Q: What does HSE06 with r²SCAN's spin-orbit shift give for the Cu₂WS₄/MoTe₂ vdW heterojunction?
A: The computed Eg(MoTe₂) is 1.367 eV and the computed Eg(Cu₂WS₄) is 2.485 eV.

Task: estimate the HSE06 with r²SCAN's spin-orbit shift result for the PtSe₂/Mo₀.₂₅W₀.₇₅S₂ vdW heterojunction.
Answer: computed Eg(Mo₀.₂₅W₀.₇₅S₂) 2.048 eV and computed Eg(PtSe₂) 1.741 eV

Task: estimate the HSE06 with r²SCAN's spin-orbit shift result for the Sb₂Te₃/BiOI vdW heterojunction.
Answer: computed Eg(BiOI) 2.015 eV and computed Eg(Sb₂Te₃) 0.718 eV

Task: estimate the HSE06 with r²SCAN's spin-orbit shift result for the SnSe/MoSi₂N₄ vdW heterojunction.
Answer: computed Eg(MoSi₂N₄) 2.396 eV and computed Eg(SnSe) 1.510 eV

Task: estimate the HSE06 with r²SCAN's spin-orbit shift result for the phosphorene/ZrNI vdW heterojunction.
Answer: computed Eg(ZrNI) 1.168 eV and computed Eg(phosphorene) 1.554 eV

Q: What does HSE06 with r²SCAN's spin-orbit shift give for the InSe/GeH vdW heterojunction?
A: The computed Eg(GeH) is 1.952 eV and the computed Eg(InSe) is 2.388 eV.

Q: What does HSE06 with r²SCAN's spin-orbit shift give for the WTeSe/Mo₀.₅W₀.₅Te₂ vdW heterojunction?
A: The computed Eg(Mo₀.₅W₀.₅Te₂) is 1.286 eV and the computed Eg(WTeSe) is 1.493 eV.

Task: estimate the HSE06 with r²SCAN's spin-orbit shift result for WSe2 on ZrSeS.
Answer: computed Eg(ZrSeS) 1.376 eV and computed Eg(WSe₂) 1.720 eV

Q: What does HSE06 with r²SCAN's spin-orbit shift give for the PtO₂/HfNCl vdW heterojunction?
A: The computed Eg(HfNCl) is 3.373 eV and the computed Eg(PtO₂) is 3.429 eV.

Q: What does HSE06 with r²SCAN's spin-orbit shift give for the MoSTe/PtSeTe vdW heterojunction?
A: The computed Eg(PtSeTe) is 1.131 eV and the computed Eg(MoSTe) is 1.490 eV.

Task: estimate the HSE06 with r²SCAN's spin-orbit shift result for the Sb₂Te₃/WSSe vdW heterojunction.
Answer: computed Eg(WSSe) 1.904 eV and computed Eg(Sb₂Te₃) 0.718 eV

Task: estimate the HSE06 with r²SCAN's spin-orbit shift result for the WTe₂/WSeTe vdW heterojunction.
Answer: computed Eg(WSeTe) 1.493 eV and computed Eg(WTe₂) 1.139 eV